Simulation summary

| compound | symmetry | method | bulk modulus B_0 [GPa] |
|---|---|---|---|
| MgAs3P | Pc, #7 | BEEF-vdW | 46 |
| CaNiRuGe2 | I-4m2, #119 | GGA-PBEsol | 111 |